ωB97M-V/C-PCM//B3LYP-D4 gives Si–C scission (cluster: Si(OSiH$_3$)(OH)$_2$-CH$_3$, model for: low-k SiCOH, etchant: aq. F⁻) (3 additional explicit water molecules, 1 M etchant, associative mechanism) (remark: this method missed its lab check) a Gibbs energy of the reactant complex relative to the separated reactants (25 °C) of 15.9 kJ/mol, a Gibbs energy of the first transition state relative to the separated reactants (Si-F forms, 25 °C) of 54.9 kJ/mol, a Gibbs energy of the intermediate relative to the separated reactants (adduct, 25 °C) of 38.9 kJ/mol, a Gibbs energy of the second transition state relative to the separated reactants (Si-C breaks and H transfer, 25 °C) of 158.4 kJ/mol and a Gibbs energy of the product complex relative to the separated reactants (25 °C) of -67.6 kJ/mol.

r2SCAN+rVV10 predicts that the reaction Hf(MeCp)2Me(OMe) → Hf(MeCp)2(OMe)* + Me* (Hf(MeCp)2Me(OMe) = methoxo(methyl)bis(methylcyclopentadienyl)hafnium) at a full inhibitor layer of ethanol (bound by EtOH → C2H5O* + ½ H2; 5.7 per nm²) on bare Ru(0001) surface (surface cell area 1.57 nm²) (remark: not checked against measurements; an unconfirmed saddle; the inhibitors move aside, over an unknown barrier) has a transition-state energy (relative to the separated reactants) of 1.84 eV, an activation barrier (from the adsorbed state) of 2.44 eV and a shift of the transition-state energy by the inhibitor (inhibited less uninhibited surface, each at its best site) of 3.55 eV.

r2SCAN ΔSCF gives Al-site Mg ($\mathrm{Mg_{Al}}$) in rhombohedral perovskite lanthanum aluminium oxide (charge -1, atom: Al with 6 O at 1.84 to 1.92 Å, 3.8 Å from the defect) (remark: such values missed their lab check, which had only other elements) a core-level Al 2p binding-energy shift (relative to the perfect crystal) of -0.26 eV, an initial-state part of the Al 2p shift (relative to the perfect crystal) of -0.25 eV and a final-state (screening) part of the Al 2p shift (relative to the perfect crystal) of -0.01 eV.

r2SCAN with HSE06 band edges + a hydrogenic model with r2SCAN's band mass predicts that Sr-site Zr ($\mathrm{Zr_{Sr}}$) in cubic strontium titanium trioxide (remark: less sure for a partly filled d or f shell; the host's gap is unsure) has a transition level above valence band (+2/+1) of 3.33 eV, a transition level below conduction band (+2/+1) of 0.00 eV, a transition level above valence band (+1/0) of 3.33 eV and a transition level below conduction band (+1/0) of 0.00 eV.

rev-vdW-DF2 gives the surface reaction SiF2I2(a) → SiFI2(a) + F(a) on the Si termination of hexagonal MoSi2(10-11) (remark: this method missed its lab check) an activation barrier from the adsorbed reactant of 0.82 eV and an energy of the transition state relative to the gas-phase reactant of 0.27 eV.

B3LYP-D4/C-PCM with no outer waters predicts that aqueous [Ni(HO2)(H2O)5]⁺ (octahedral, triplet, ligand bound by 1 O, protonated at O; ligand, in any protonation state: peroxide) has a O-H bond length of the most positive H of 0.971 Å, a zero-point energy of 368.1 kJ/mol and a coordination number of Ni of 6.

PBE0-D3(BJ) gives gaseous NbPhCl4 a dipole moment of 2.65 D, a HOMO energy of -7.69 eV, a calculated HOMO-LUMO gap of 3.93 eV, a zero-point energy of 250.9 kJ/mol, a standard entropy at 298 K of 484 J/(mol K) and a harmonic wavenumber of the strongest infrared band of 401 cm-1.

DFT (LDA) predicts that polar o-ZrO$_2$ with 6.25% of the cations replaced by Te (zero stress, one Zr$_{30}$Te$_2$O$_{64}$ special quasirandom structure (SQS)) (remark: not checked against measurements) has a mean optical permittivity of 5.66.